First-principles data

With HSE06-D3(BJ)//r²SCAN+rVV10, we obtain for the reaction O-SiH2(NEt2)* + OH → O-SiH2(NEtCHMe)* + H2O (hydrogen abstraction by a radical; following O-H* + SiH2(NEt2)2 → O-SiH2(NEt2)* + HNEt2; the grafted Si is bonded to one O of the surface) on α-cristobalite SiO₂(101) with a single-silanol density of 4.9 nm⁻² (computational cell spanning 1.63 nm^2) (remark: not checked against measurements) an E(separated products) − E(separated reactants) of -1.12 eV, a reaction energy from isolated reactants to adsorbed products (before desorption) of -1.34 eV and a gaseous product desorption energy of 0.22 eV.
Calculations on interstitial Ar in α-AlF3 in R-3c (with the pure elements as reservoirs) with HSE06 (remark: a lower state may be missing; not checked against measurements) yield a defect formation enthalpy with the Fermi energy at midgap of 3.90 eV, a ground-state defect charge for E_F − E_V = E_g/2 of 0.00 e, a formation energy (charge +1, Fermi level at VBM) of 2.74 eV and a formation energy (charge 0, Fermi level at VBM) of 3.90 eV.
With r²SCAN+rVV10//rev-vdW-DF2, we obtain for the reaction Rh(cod)(Cp)* → Rh(cyclo[CCHCHCHCH])(cod)* + H* on Rh(111) precovered with 7.6 O per nm² (1.57 nm² cell, cod: 1,5-cyclooctadiene) (remark: the same calculation in rev-vdW-DF2 missed its lab check on clean surfaces' barriers; the layer has a lower arrangement that the search missed; the layer rearranges into a higher form than its reference, and a lower one may exist; the search may have missed a lower arrangement of the layer; any barrier to entering the layer is left out; the slab's lower magnetic state isn't used) a TS energy vs. gas-phase reactant of -1.11 eV.
With HISS + transition-state theory with a kT/h prefactor, we obtain for a Ge DB (Si3≡Ge•) near the relaxed-Si₀.₇₅Ge₀.₂₅(001)/SiO₂ interface (0.5 Å into the Si0.75Ge0.25 from interface 2, total charge 0, reaction: Ge• + HF → Ge-F + H) (remark: one path at one site in one model; the released atom ends up bonded, not free; not checked against measurements) a log10 of the ZPE-corrected forward rate constant in s⁻¹ at 125 °C of -4.0 and a log10 of the ZPE-corrected forward rate constant in s⁻¹ at 400 °C of 3.2.
With ωB97X-D3(BJ), we obtain for the reactant complex of the gas-phase oxidative addition Ru(dmbd)(CO)2 + HF → RuH(dmbd)F(CO)2 (singlet; dmbd: 2,3-dimethylbutadiene) a d(F–H) for the bond broken by the reaction of 0.95 Å, a F-H MBO (bond broken on reaction) of 0.88, a ruthenium–fluorine distance for the bond that the reaction forms of 2.51 Å, a Mayer bond order (MBO) of the Ru–F bond created during the reaction of 0.15, a ruthenium–hydrogen distance for the bond that the reaction forms of 2.36 Å and a Mayer bond order (MBO) of the Ru–H bond created during the reaction of 0.04.
Calculations on the reaction Ge-Se + CH3OH → Ge-OCH3 + H-Se of one molecule with one Ge-Se bond in vitreous GeSe (3 typical bonds, averaged) with PBE0-D3(BJ) on r²SCAN+rVV10 geometries (remark: barely checked against measurements; a learned potential made the glass; probably about 0.2 eV too low, to judge by coupled cluster on molecules; many such bonds gave no path; at some sites a higher saddle may lie on the way; at some sites it includes a lasting rearrangement of the glass) yield a transition-state energy relative to the gas-phase molecule and pristine glass of 2.40 eV.
With HSE06, we obtain for Si in an interstitial position in α-quartz GeO₂ in P3₁21 (remark: a lower state may be missing; a charge may not be stable; the guest may have taken a host atom's site; this method missed its lab check on levels) a luminescence band width at 300 K for capture of an electron by the defect with charge +3 of 0.75 eV.
With PBEsol, we obtain for W diffusion along the (11-23)[1-100] symmetric tilt grain boundary in hcp Ru (remark: the same calculation in r2SCAN missed its lab check) an E_segr vs the solute in its ground-state site in bulk Ru (<0 = bound) of -0.37 eV.
Calculations on the gas-phase protolysis InF3 + H2O2 → In(OOH)F2 + HF with ωB97M-V//ωB97X-D3(BJ) yield a Δ_rH(298 K) of 23.1 kJ mol⁻¹, a Gibbs free energy of reaction at 100 °C and 1 bar of 24.8 kJ mol⁻¹, a Gibbs free energy of reaction at 200 °C and 1 bar of 25.4 kJ mol⁻¹, a Gibbs free energy of reaction at 300 °C and 1 bar of 25.8 kJ mol⁻¹ and a Gibbs free energy of reaction at 400 °C and 1 bar of 26.2 kJ mol⁻¹.
Calculations on gaseous ScCp2(SH)⁻ (doublet, anion of: bis(cyclopentadienyl)(sulfanyl)scandium) with ωB97X-D3(BJ) yield a shortest central atom–ligand distance d(Sc–C) of 2.474 Å, a longest Sc–C distance from the central atom to a ligand of 2.533 Å, an internuclear separation R(Sc–S) of 2.557 Å, a cyclopentadienyl–scandium–cyclopentadienyl angle of 136 deg, a lowest value of ∠Cp_cent–Sc–S of 110 deg and a widest angle at scandium between a cyclopentadienyl ring centroid and sulfur of 114 deg.
With r²SCAN+rVV10, we obtain for a surface O atom (bonded to H and 2 Hf; accepting an H bond from O, donating an H bond to Cl; 0.3 Å below the adsorbate-free surface's top heavy atom) beside reacted HCl (split into Cl (on Hf) and H (on O)) on aminated m-HfO₂(001) with 3.8 bridging NH₂/nm² and 3.8 bridging OH/nm² (at a coverage of 0.95/nm²) (remark: the surface is metastable, as it has a lower form; other products may be lower) a d_O-H of 0.97 Å, a minimum bond distance r_min(O–Hf) of 2.15 Å, a largest bonded O–Hf distance of 2.18 Å, a H···acceptor distance of the hydrogen bond accepted from O of 1.66 Å and a length of the hydrogen bond donated to chlorine, measured between H and the acceptor of 2.25 Å.
Calculations on the Sn-O pair (Sn_Ga–Oᵢ) in β-Ga₂O₃ (charge 0, spin 1/2, on the Ga site with 6 O at a mean 2.00 Å, about C1 symmetry, nucleus: O with 3 Ga at 1.84 to 1.93 Å, 2.15 Å from the atom with the most spin) with r²SCAN on HSE06 geometries (remark: this charge is never the stable one) yield a ¹⁷O quadrupolar coupling constant C_Q of 3.63 MHz and a net unpaired spin inside the atomic Voronoi polyhedron of 0.181 electrons.